Calculated properties

Within PBE+D3(BJ), an ultrathin sheet of ScInNb2S4Se4 in Cm, no. 8 (layer count 2) is found to have a cleavage energy of 0.5 J m⁻². A neutral Ti interstitial in zinc-blende TiC in F-43m (54-atom cell, Ti-rich) was studied in GGA-PBEsol, where its energy of formation equals 0.6 eV.